DFT results

Calculations on C11H12FIN4O3 (P1) with DFT (LDA) yield an electron effective mass of 2.01 m0.

Calculations on CsLuCdTe3 (Cmcm) with optB88-vdW (remark: doubtful) yield an electron effective mass of 0.43 m0.

Calculations on Sr3Bi2Se6 (R-3m) (+2.4% uniaxial deformation along [1-100]) with r²SCAN+D3(BJ) yield an electron effective mass of 0.30 m0.

Calculations on Pb2Zn3S2Se3 (Imm2) with DFT (r2SCAN) yield an electron effective mass of 1.29 m0.

Calculations on ordered Cs2Cd0.5Zn0.5Sn (C2/m) with DFT-PBEsol yield an electron effective mass of 0.49 m0.

With vdW-DF-C09, we obtain for Rb2CaSe2O8 (R-3m) (ε_biax = -2.25% in the (0001) plane, all other strains zero) an electron effective mass of 0.48 m0.

With PBEsol+U, we obtain for delafossite AgScO2 (R-3m) an electron effective mass of 0.59 m0.

Calculations on In2Ga3Al2P7 (R3m) (-1.5% uniaxial deformation along [1-100]) with DFT (r2SCAN) yield an electron effective mass of 0.38 m0.

Calculations on Ca3SeO6 (R-3) with hybrid DFT (HSE06) yield an electron effective mass of 0.60 m0.

Calculations on monoclinic AgSbS2 (C2/c) (ε_biax = -1.2% in the (100) plane) with DFT (r2SCAN) yield an electron effective mass of 0.58 m0.

Calculations on CsScS2 (P6_3/mmc) with hybrid DFT (HSE06) yield an electron effective mass of 0.52 m0.

With DFT-PBEsol, we obtain for HgIn4P4Se (R3m) (remark: doubtful: the gap is so narrow that the bands may be inverted) an electron effective mass of 0.03 m0.